Computed values

Compound & Space group & Case & Method & Remark & Result \\
\hline
CuAlSTe & P1 & - & MS0 & doubtful: it includes the strain energy of another functional's geometry & energy relative to the I212121 order 45.58 meV/atom \\
Nb1 Sb1 Ti1 & I4/mmm, #139 & - & WC & doubtful: it includes the strain energy of another functional's geometry & energy relative to the I4mm structure -59.69 meV/atom \\
Co2 Li1 Zr2 & Immm, #71 & -3% [010] uniaxial strain, lateral dimensions fixed & PET-OMat-S (machine-learned potential) & - & energy relative to the unstrained cell 7.867 meV/atom; uniaxial stress, positive in tension -5.542 GPa \\
zinc-blende SiSn & - & -0.75% biaxial strain parallel to (111) & PET-OMat-S (machine-learned potential) & - & lowest optical phonon at the zone centre (negative if imaginary) 338.9 cm⁻¹ \\